DFT results

We ran HSE06 with spin–orbit coupling on positive charge carriers (holes) in sarcopside-type magnesium phosphate (remark: The holes are so heavy that they may hop rather than move in bands, which the calculation assumes) and found that its thermoelectric power (TEP) at 900 K with doping of 1e+18 per cubic centimetre is 848 uV/K, its thermoelectric power (TEP) at 900 K with doping of 1e+19 per cubic centimetre is 649 uV/K, its thermoelectric power (TEP) at 900 K with doping of 1e+20 per cubic centimetre is 451 uV/K and its thermoelectric power (TEP) at 900 K with doping of 1e+21 per cubic centimetre is 250 uV/K.

We ran r²SCAN with spin–orbit coupling on positive charge carriers (holes) in lithium triniobate (LiNb3O8) in C2/c and found that its thermoelectric power (TEP) at 900 K with doping of 1e+18 per cubic centimetre is 838 uV/K, its thermoelectric power (TEP) at 900 K with doping of 1e+19 per cubic centimetre is 640 uV/K, its thermoelectric power (TEP) at 900 K with doping of 1e+20 per cubic centimetre is 442 uV/K and its thermoelectric power (TEP) at 900 K with doping of 1e+21 per cubic centimetre is 247 uV/K.

We ran r²SCAN with spin–orbit coupling on positive charge carriers (holes) in Cs2LiAsO4 in Cmc21 (remark: The holes are so heavy that they may hop rather than move in bands, which the calculation assumes) and found that its thermoelectric power (TEP) at 900 K with doping of 1e+18 per cubic centimetre is 866 uV/K, its thermoelectric power (TEP) at 900 K with doping of 1e+19 per cubic centimetre is 668 uV/K, its thermoelectric power (TEP) at 900 K with doping of 1e+20 per cubic centimetre is 470 uV/K and its thermoelectric power (TEP) at 900 K with doping of 1e+21 per cubic centimetre is 272 uV/K.

We ran r²SCAN with spin–orbit coupling on n-type conduction in BaLa2O4 in Pnma and found that its thermoelectric power (TEP) at 900 K with doping of 1e+18 per cubic centimetre is -623 uV/K, its thermoelectric power (TEP) at 900 K with doping of 1e+19 per cubic centimetre is -425 uV/K, its thermoelectric power (TEP) at 900 K with doping of 1e+20 per cubic centimetre is -231 uV/K and its thermoelectric power (TEP) at 900 K with doping of 1e+21 per cubic centimetre is -68 uV/K.

When positive charge carriers (holes) in AgPS3 in C2/m is calculated with r²SCAN with spin–orbit coupling, the thermoelectric power (TEP) at 900 K with doping of 1e+18 per cubic centimetre is 788 uV/K, the thermoelectric power (TEP) at 900 K with doping of 1e+19 per cubic centimetre is 592 uV/K, the thermoelectric power (TEP) at 900 K with doping of 1e+20 per cubic centimetre is 393 uV/K and the thermoelectric power (TEP) at 900 K with doping of 1e+21 per cubic centimetre is 195 uV/K.

We ran HSE06 with spin–orbit coupling on n-type conduction in ordered ZnTe0.5Se0.5 in R3m and found that its thermoelectric power (TEP) at 900 K with doping of 1e+18 per cubic centimetre is -393 uV/K, its thermoelectric power (TEP) at 900 K with doping of 1e+19 per cubic centimetre is -206 uV/K and its thermoelectric power (TEP) at 900 K with doping of 1e+20 per cubic centimetre is -74 uV/K.

We ran HSE06 with spin–orbit coupling on n-type conduction in Bi3InS6 in R3m and found that its thermoelectric power (TEP) at 900 K with doping of 1e+18 per cubic centimetre is -438 uV/K, its thermoelectric power (TEP) at 900 K with doping of 1e+19 per cubic centimetre is -288 uV/K and its thermoelectric power (TEP) at 900 K with doping of 1e+20 per cubic centimetre is -113 uV/K.

When positive charge carriers (holes) in rubidium aluminate (RbAlO2) in Fd-3m is calculated with HSE06 with spin–orbit coupling, the thermoelectric power (TEP) at 900 K with doping of 1e+18 per cubic centimetre is 840 uV/K, the thermoelectric power (TEP) at 900 K with doping of 1e+19 per cubic centimetre is 642 uV/K, the thermoelectric power (TEP) at 900 K with doping of 1e+20 per cubic centimetre is 443 uV/K and the thermoelectric power (TEP) at 900 K with doping of 1e+21 per cubic centimetre is 244 uV/K.

We ran r²SCAN with spin–orbit coupling on positive charge carriers (holes) in CaGa2P2 in P63/mmc (remark: The undoped crystal's own electrons and holes change the coefficient by 10 μV/K or more up to 10¹⁸ per cm³ at 600 K and up to 10¹⁹ at 900 K, and the second set's often at heavier doping and lower temperature too. Those values hang on the gap, and on giving electrons and holes the same relaxation time. r2SCAN usually makes a gap too narrow. HSE06 gives these bands a gap of 0.76 eV) and found that its thermoelectric power (TEP) at 900 K with doping of 1e+18 per cubic centimetre is 41 uV/K, its thermoelectric power (TEP) at 900 K with doping of 1e+19 per cubic centimetre is 203 uV/K and its thermoelectric power (TEP) at 900 K with doping of 1e+20 per cubic centimetre is 104 uV/K.

When holes in BiCuW2O8 in P-1 is calculated with HSE06 with spin–orbit coupling, the thermoelectric power (TEP) at 900 K with doping of 1e+18 per cubic centimetre is 779 uV/K, the thermoelectric power (TEP) at 900 K with doping of 1e+19 per cubic centimetre is 580 uV/K, the thermoelectric power (TEP) at 900 K with doping of 1e+20 per cubic centimetre is 382 uV/K and the thermoelectric power (TEP) at 900 K with doping of 1e+21 per cubic centimetre is 181 uV/K.

When electrons in La2YInO6 in P21/c is calculated with r²SCAN with spin–orbit coupling, the thermoelectric power (TEP) at 900 K with doping of 1e+18 per cubic centimetre is -636 uV/K, the thermoelectric power (TEP) at 900 K with doping of 1e+19 per cubic centimetre is -439 uV/K, the thermoelectric power (TEP) at 900 K with doping of 1e+20 per cubic centimetre is -252 uV/K and the thermoelectric power (TEP) at 900 K with doping of 1e+21 per cubic centimetre is -109 uV/K.

We ran r²SCAN with spin–orbit coupling on n-type conduction in podlesnoite (BaCa2(CO3)2F2) and found that its thermoelectric power (TEP) at 900 K with doping of 1e+18 per cubic centimetre is -725 uV/K, its thermoelectric power (TEP) at 900 K with doping of 1e+19 per cubic centimetre is -527 uV/K, its thermoelectric power (TEP) at 900 K with doping of 1e+20 per cubic centimetre is -329 uV/K and its thermoelectric power (TEP) at 900 K with doping of 1e+21 per cubic centimetre is -138 uV/K.

We ran r²SCAN with spin–orbit coupling on holes in Ba3MgPtO6 in R-3c (remark: The holes are so heavy that they may hop rather than move in bands, which the calculation assumes) and found that its thermoelectric power (TEP) at 900 K with doping of 1e+18 per cubic centimetre is 796 uV/K, its thermoelectric power (TEP) at 900 K with doping of 1e+19 per cubic centimetre is 598 uV/K, its thermoelectric power (TEP) at 900 K with doping of 1e+20 per cubic centimetre is 399 uV/K and its thermoelectric power (TEP) at 900 K with doping of 1e+21 per cubic centimetre is 198 uV/K.

When n-type conduction in CsNa2BO3 in Pmmn is calculated with r²SCAN with spin–orbit coupling, the thermoelectric power (TEP) at 900 K with doping of 1e+18 per cubic centimetre is -530 uV/K, the thermoelectric power (TEP) at 900 K with doping of 1e+19 per cubic centimetre is -334 uV/K and the thermoelectric power (TEP) at 900 K with doping of 1e+20 per cubic centimetre is -153 uV/K.

We ran r²SCAN with spin–orbit coupling on positive charge carriers (holes) in ordered MgSe0.5S0.5 in R-3m and found that its thermoelectric power (TEP) at 900 K with doping of 1e+18 per cubic centimetre is 680 uV/K, its thermoelectric power (TEP) at 900 K with doping of 1e+19 per cubic centimetre is 483 uV/K, its thermoelectric power (TEP) at 900 K with doping of 1e+20 per cubic centimetre is 292 uV/K and its thermoelectric power (TEP) at 900 K with doping of 1e+21 per cubic centimetre is 140 uV/K.

When positive charge carriers (holes) in KB21H18 in C2 is calculated with r²SCAN with spin–orbit coupling (remark: The holes are so heavy that they may hop rather than move in bands, which the calculation assumes), the thermoelectric power (TEP) at 900 K with doping of 1e+18 per cubic centimetre is 847 uV/K, the thermoelectric power (TEP) at 900 K with doping of 1e+19 per cubic centimetre is 649 uV/K, the thermoelectric power (TEP) at 900 K with doping of 1e+20 per cubic centimetre is 450 uV/K and the thermoelectric power (TEP) at 900 K with doping of 1e+21 per cubic centimetre is 254 uV/K.